HSE06 predicts that Au on Ga's site in zinc-blende GaP (F-43m) (charge +1, spin 3/2, about Td symmetry, nucleus: Ga with 4 P at 2.36 Å, 6.67 Å from the atom with the most spin, mean of 12 alike) (remark: the ground state is unsure; the isotropic part lacks core polarization) has a ⁶⁹Ga principal hyperfine coupling constant (smallest in magnitude) of -3.52 MHz, an intermediate-magnitude principal value of the ⁶⁹Ga hyperfine tensor of -3.71 MHz and a principal value of A(⁶⁹Ga) with the greatest magnitude of -3.93 MHz.